Compound  Symmetry  Functional  Magnetic moment [μB/atom]
Nb₃K₂SbO₁₁  No. 5  DFT-r2SCAN  0.00